{"compound": "amorphous-phase HfF4", "system": "reaction Hf(CO)* + CO(g) → Hf(CO)2* at a top Hf atom (originally bonded to 6 F), surface unit cell of 1.39 nm²", "method": "HSE06-D3(BJ)//r2SCAN+rVV10", "remark": "not checked against measurements; a state may be metastable; one site of one small amorphous model", "reaction energy of the ligand's uptake [eV]": 0.02}
{"compound": "2×1-reconstructed Si(001), otherwise H-terminated", "system": "reaction GeCl4(g) → GeCl3* + Cl* (dissociative adsorption) at the two atoms of one dimer (bare Si and bare Si), surface cell area 2.36 nm²", "method": "transition-state theory on rev-vdW-DF2//r2SCAN+rVV10", "remark": "r2SCAN+rVV10 missed its lab check on barriers", "log10 of the surface reaction rate constant in s⁻¹, starting from the adsorbed state, at 800 °C": 11.5, "log10 of the surface reaction rate constant in s⁻¹, starting from the adsorbed state, at 1000 °C": 11.6}
{"compound": "amorphous InGaZnO4 cooled from the melt at 270 K/ps", "system": "Ga atom (bonded to 4 O; 3.09 Å from the defect) at interstitial H (charge -1; as a hydroxyl; nearest metals Zn at 2.5 Å, In at 2.7 Å, Ga at 2.9 Å, In at 3.0 Å and In at 3.0 Å)", "method": "r2SCAN", "remark": "such values missed their lab check; a learned potential made the glass; it may ionize in a larger cell; metals trap two of the electrons, and in HSE06 such forms are almost never as stable as charge +1", "⁷¹Ga quadrupolar coupling constant C_Q [MHz]": -18.4, "quadrupolar asymmetry parameter η_Q": 0.76}
{"compound": "structurally rearranged fluorine-bearing amorphous SiO2 that has adsorbed 2.8 HF molecules per square nanometer", "system": "surface unit cell of 1.45 nm²", "method": "r2SCAN+rVV10", "remark": "a rebuilt layer, which a real surface needn't reach; from a provisional projection; one patch of a glass that a learned potential made", "back-bond strength as mean ICOHP before modification, Si–O bonds that stay intact at surface Si bonding to 1 added F [eV]": -9.03, "final-state average ICOHP of the unbroken back bonds to O of surface Si atoms having 1 added F neighbors [eV]": -9.22}
{"compound": "one CH4 molecule on freestanding N-doped porous graphene (pore of one missing six-atom ring, 6 substitutional N atoms at the rim)", "system": "activated complex for permeation", "method": "r2SCAN+rVV10", "remark": "the molecule can also react with the sheet", "highest harmonic normal-mode frequency of the guest with all host atoms fixed [cm^-1]": 3259, "2nd highest harmonic normal-mode frequency of the guest with all host atoms fixed [cm^-1]": 3247, "harmonic vib. freq. of the guest (3rd highest, fixed host) [cm^-1]": 3244, "harmonic frequency of the guest's 4th highest mode (frozen sheet) [cm^-1]": 3118, "harmonic frequency of the guest's 5th highest mode (frozen sheet) [cm^-1]": 1523, "harmonic frequency of the guest's 6th highest mode (frozen sheet) [cm^-1]": 1501}
{"compound": "amorphous In-Ga-Zn oxide (In:Ga:Zn = 1:1:4)", "system": "H atom (neighbours Zn at 1.83 Å (which has 4 O), Zn at 2.09 Å (4 O); nearest O at 2.21 and 2.30 Å) with the most spin in its sphere at interstitial H (charge 0; as H on metal; nearest metals Zn at 1.8 Å, Zn at 2.1 Å, Ga at 2.4 Å, Zn at 2.4 Å and Zn at 2.9 Å)", "method": "r2SCAN", "remark": "a learned potential made the glass; this form is never the stable one in HSE06", "s-projected atomic spin population (PAW sphere) [electrons]": 0.253}
{"compound": "B-tantalum pentoxide", "space_group": "C2/c, monoclinic", "system": "point defect Cr(i)", "method": "r2SCAN with HSE06 band edges", "remark": "a lower state may be missing; a further charge may be stable; the carriers may be the host's own; a charge may not be stable", "upper limit of the stable charge-state range [e]": 6}
{"compound": "bare NiAl(110)", "system": "surface Al atom (bonded to 6 Ni and 4 Al, and to Cl of the adsorbate; 0.1 Å above the adsorbate-free surface's top heavy atom; one of 4 alike) beside intact adsorbed TaCl5, coverage 1.08 per nm²", "method": "r2SCAN ΔSCF on r2SCAN+rVV10 geometries", "remark": "its lab check passed, but had no case like this; its calibration, in a metal, may not carry over", "E_B(Al 2p3/2) (E_F = 0, calibrated to one experimental line) [eV]": 72.85}
{"compound": "amorphous Si3N4 with 4.3 NH2 and 4.3 NH per nm²", "system": "reaction Mo(CO)6 → Mo(CO)5* + CO at a full inhibitor layer of CF3COOH (bound by CF3COOH + NH2* → C2O2F3* + NH3; 3.4 per nm²), 1.16 nm² cell", "method": "ωB97M-V//r2SCAN+rVV10", "remark": "not checked against measurements; from a constrained structure, not a true saddle; its edge-sharing tetrahedra may be unusually reactive; one patch of a glass that a learned potential made; the slab has a lower form", "transition-state energy relative to the separated reactants [eV]": 1.06, "transition-state energy relative to the adsorbed state [eV]": 1.76, "inhibitor-induced shift in transition-state energy (inhibited minus uninhibited surface, each at its best site) [eV]": 0.49}
{"compound": "2H-aluminum nitride", "system": "point defect C(i), charge state +4, C_3v symmetry", "method": "HSE06 at r2SCAN's lattice", "average distance between the defect C atom and 3 neighboring N atoms [Å]": 1.375}
{"compound": "cubic NbN (niobium nitride)", "space_group": "Fm-3m, cubic", "system": "stretched along [111], otherwise unconstrained", "method": "RPBE", "remark": "in r2SCAN the structure is unstable, or nearly so, even before it's strained", "true stress at 45% elongation [GPa]": 88.1, "true stress at 47.5% elongation [GPa]": 89.1, "true stress at 50% elongation [GPa]": 89.5, "true stress at 52.5% elongation [GPa]": 89.4, "true stress at 55% elongation [GPa]": 88.7, "true stress at 57.5% elongation [GPa]": 87.4}
{"compound": "bare monoclinic ZrO2(-111)", "system": "O atom (bonded to C, and to Zr of the surface) of intact adsorbed acetic acid, coverage 0.75 per nm²", "method": "HSE06 ΔSCF on r2SCAN+rVV10 geometries", "remark": "not checked against measurements; at best metastable, as a reacted form is lower", "O 1s CLS vs. C-bonded O in gas-phase AcOH [eV]": -1.87}
{"compound": "the reaction SiH2(CH3)2* → SiH2CH3* + CH3* on Co(0001)", "method": "r2SCAN+rVV10//rev-vdW-DF2", "remark": "not checked against measurements", "surface reaction energy ΔE, each adsorbate in its own cell [eV]": -1.52}
{"compound": "α-quartz germanium dioxide", "space_group": "P3_121, trigonal", "system": "point defect Mo(Ge)", "method": "DD-RSH-CAM", "remark": "less sure for a partly filled d or f shell; the host's gap may be too wide", "E(+1/+2) - E_VBM [eV]": 3.93, "E_CBM - E(+1/+2) [eV]": 4.74, "E(0/+1) - E_VBM [eV]": 5.18, "E_CBM - E(0/+1) [eV]": 3.49}
{"compound": "gaseous InHCl", "system": "name: chlorohydridoindium", "method": "ωB97M-V//ωB97X-D3(BJ)", "proportion of In 5s character in the vertically ionised molecular orbital [%]": 32, "proportion of In 5p character in the vertically ionised molecular orbital [%]": 31, "proportion of H 1s character in the vertically ionised molecular orbital [%]": 17, "proportion of Cl 3p character in the vertically ionised molecular orbital [%]": 14, "portion of the vertically ionised orbital falling outside the shells occupied in the free atoms [%]": 7, "r.m.s. radius of the orbital that loses an electron on vertical ionisation [Å]": 1.9}
{"compound": "reaction Ru(tmm)(CO)3* → Ru(CH2C(CH)CH2)(CO)3* + H* on Ru(0001) precovered with 3.8 NH per nm²", "system": "1.59 nm² cell, tmm: trimethylenemethane", "method": "rev-vdW-DF2", "TS C···H distance (bond cleavage) [Å]": 1.57, "magnitude of the TS imaginary frequency with the slab atoms held fixed [cm^-1]": 786, "q_Bader(ads) at the TS [e]": -1.20, "zero-point vibrational energy correction to the forward reaction barrier [eV]": -0.15}